Simulation summary

[ωB97M-V/C-PCM//B3LYP-D4] Hf-O bond cleavage in the Hf(OH)3-OY(OH)2(H2O) cluster model of doped or mixed HfO2 by HF in aqueous solution, with 3 extra explicit water molecules and 1 M etchant, route where the new group first attaches to the metal (remark: this method missed its lab check; the change with temperature is unreliable; a structure keeps a stray imaginary mode; the metal has fewer neighbors than in many solids, so may react far more easily than its film; the metal may hold too few waters; ωB97M-V's barriers on metals are below measured ones; forms with a further bridge, which can be much lower, were left out): log10 of the per-bond transition state theory rate in s⁻¹ at 80 °C in 1 M etchant = 3.9